Calculations on the Fe_{Si} defect in zinc-blende silicon carbide (q = -1, 2S = 5, no scattering by free electrons or holes) with r²SCAN + T-matrix and Boltzmann transport (remark: this method missed its lab check on dopants that give free carriers; the defect's scattering is probably a little low; leaves out scattering by the defect's spin or reorientation; may not be converged in the phonon mesh) yield a threshold defect concentration (lowering the lattice thermal conductivity at 300 K by 10%) of 5.2e+18 cm⁻³ and a threshold defect concentration (lowering the lattice thermal conductivity at 300 K by 50%) of 1.2e+20 cm⁻³.